{"formula": "Y2ScN3", "sg": "Immm, orthorhombic", "case": "(010) surface plane, thickness t = 4.8 Å", "xc": "MACE-MPA-0 (machine-learned potential)", "surface energy [J/m^2]": 0.89}
{"formula": "ordered BiSbSe0.5Te2.5", "sg": "C2/m, monoclinic", "case": "neutral Sb_{Te} defect (next to 3 Bi), 40-atom supercell, elemental reference states", "xc": "DFT-LDA", "defect formation enthalpy ΔH_f [eV]": 0.74}
{"formula": "ordered Ta0.25Nb0.75As0.5P0.5", "sg": "C2, monoclinic", "case": "Se_{P} defect, dopant: Se, 25%", "xc": "DFT (r2SCAN)", "density of states within about 0.4 eV of the Fermi energy [states/eV per atom]": 0.298}
{"formula": "monoclinic MnGeO3", "case": "Sb_{Ge} defect, 1 in every 8 substituted", "xc": "DFT (r2SCAN)", "remark": "not the ground state", "calculated largest eigenvalue gap in the neighborhood of the Fermi level [eV]": 0.617, "calculated HOMO-LUMO energy gap ΔE_HL [eV]": 0.404}
{"formula": "TaW3S6Se2", "sg": "Pmm2, orthorhombic", "case": "Cl_{Se} defect, 1 in every 4 substituted", "xc": "HSE06+D3(BJ)", "remark": "doubtful: it includes the strain energy of another functional's geometry", "substitutional energy [eV]": -0.64}
{"formula": "Ra2ScSbO6", "sg": "Fm-3m, cubic", "xc": "DFT (r2SCAN)", "a-axis lattice constant [Å]": 8.324}
{"formula": "CuGa5Te8", "sg": "C2", "case": "Se substituting for Te (site 1 of 4), 1 in 24", "xc": "PBE0", "calculated largest eigenvalue gap in the neighborhood of the Fermi level [eV]": 1.429, "calculated HOMO-LUMO energy gap ΔE_HL [eV]": 1.429}
{"formula": "BaBS3", "sg": "P1, triclinic", "case": "Y_{Ba} defect (10-fold site), 1 in every 6 substituted", "xc": "hybrid DFT (HSE06)", "calculated largest eigenvalue gap in the neighborhood of the Fermi level [eV]": 1.903, "calculated HOMO-LUMO energy gap ΔE_HL [eV]": 0.530, "net μ_spin per cell [μB]": 1, "highest spin moment of any atom [μB]": 0.117}
{"formula": "Ba3Mg4Zn4", "sg": "I-42m, tetragonal", "case": "neutral Mg_{Zn} defect, periodic cell with 33 atoms", "xc": "DFT (r2SCAN)", "mean outward relaxation of the nearest neighbours around the defect [Å]": 0.203, "largest atomic shift in the host crystal [Å]": 0.482}
{"formula": "TiPdNiAl", "sg": "F-43m", "case": "(110) surface, 12.8 Å film", "xc": "DFT (PBEsol)", "density of states within about 0.2 eV of the Fermi energy [states/eV per atom]": 0.763}
{"formula": "ordered Cd0.5Zn0.5O", "sg": "Pna21, orthorhombic", "case": "(010) surface plane, thickness t = 13.7 Å", "xc": "DFT-LDA", "remark": "doubtful: it includes the strain energy of another functional's geometry", "surface energy [J/m^2]": 1.08}
{"formula": "TiPtNiZn", "sg": "I-4m2, tetragonal", "xc": "vdW-DF3-opt1", "density of states within about 0.4 eV of the Fermi energy [states/eV per atom]": 0.689}